Calculated properties

[DFT-r2SCAN] MgInGaF6 (P312): bulk over shear modulus = 2.79, longitudinal sound speed = 4.03 km/s, transverse sound speed = 1.99 km/s, mean sound speed = 2.23 km/s, Debye temperature = 265 K, minimum lattice thermal conductivity = 0.71 W/(m K)
[r2SCAN+rVV10] C18H30O2 (P-1): bulk over shear modulus = 1.92, longitudinal sound speed = 4.09 km/s, transverse sound speed = 2.27 km/s, mean sound speed = 2.52 km/s, Debye temperature = 379 K, minimum lattice thermal conductivity = 1.2 W/(m K)
[DFT-r2SCAN] LuAgPb (P-62m) (remark: metallic, and in good metals electrons carry most of the heat): bulk over shear modulus = 2.24, longitudinal sound speed = 3.26 km/s, transverse sound speed = 1.73 km/s, mean sound speed = 1.93 km/s, Debye temperature = 200 K, minimum lattice thermal conductivity = 0.45 W/(m K)
[r2SCAN+rVV10] Ca2Sb2S5 (P21/c): bulk over shear modulus = 1.78, longitudinal sound speed = 4.34 km/s, transverse sound speed = 2.46 km/s, mean sound speed = 2.74 km/s, Debye temperature = 278 K, minimum lattice thermal conductivity = 0.60 W/(m K)
[DFT-r2SCAN] strontium titanium trioxide (R-3): bulk over shear modulus = 2.38, longitudinal sound speed = 6.62 km/s, transverse sound speed = 3.43 km/s, mean sound speed = 3.84 km/s, Debye temperature = 483 K, minimum lattice thermal conductivity = 1.3 W/(m K); vs lab value: SrTiO3 (Pm-3m): Debye temperature = 490 K; SrTiO3 (perovskite, Pm-3m): longitudinal speed of sound = 8.03 km/s (isotropic aggregate), transverse speed of sound = 4.77 km/s (isotropic aggregate value)
[DFT-r2SCAN] La2Ga3Ge2 (C2/m) (remark: metallic, and in good metals electrons carry most of the heat): bulk over shear modulus = 1.90, longitudinal sound speed = 4.25 km/s, transverse sound speed = 2.36 km/s, mean sound speed = 2.63 km/s, Debye temperature = 276 K, minimum lattice thermal conductivity = 0.62 W/(m K)
[r2SCAN+rVV10] Sr2ZnSbAs (Cmc21): bulk over shear modulus = 1.69, longitudinal sound speed = 3.98 km/s, transverse sound speed = 2.29 km/s, mean sound speed = 2.54 km/s, Debye temperature = 246 K, minimum lattice thermal conductivity = 0.50 W/(m K)
[r2SCAN+rVV10] CsGdTe4 (P4/nbm): bulk over shear modulus = 1.70, longitudinal sound speed = 3.02 km/s, transverse sound speed = 1.73 km/s, mean sound speed = 1.92 km/s, Debye temperature = 172 K, minimum lattice thermal conductivity = 0.32 W/(m K)
[DFT-r2SCAN] Ba3Au4Ga4 (Immm) (remark: metallic, and in good metals electrons carry most of the heat): bulk over shear modulus = 3.26, longitudinal sound speed = 3.00 km/s, transverse sound speed = 1.40 km/s, mean sound speed = 1.57 km/s, Debye temperature = 158 K, minimum lattice thermal conductivity = 0.37 W/(m K)
[r2SCAN+U] Mn2TiF8 (C2/m): bulk over shear modulus = 2.64, longitudinal sound speed = 5.13 km/s, transverse sound speed = 2.57 km/s, mean sound speed = 2.89 km/s, Debye temperature = 375 K, minimum lattice thermal conductivity = 1.1 W/(m K)
[DFT-r2SCAN] HgAs2O6 (P-31m): bulk over shear modulus = 3.27, longitudinal sound speed = 5.37 km/s, transverse sound speed = 2.50 km/s, mean sound speed = 2.82 km/s, Debye temperature = 372 K, minimum lattice thermal conductivity = 1.1 W/(m K)
[r2SCAN+rVV10] C30H30N2O16Y2 (P-1): bulk over shear modulus = 2.33, longitudinal sound speed = 4.36 km/s, transverse sound speed = 2.27 km/s, mean sound speed = 2.54 km/s, Debye temperature = 355 K, minimum lattice thermal conductivity = 1.1 W/(m K)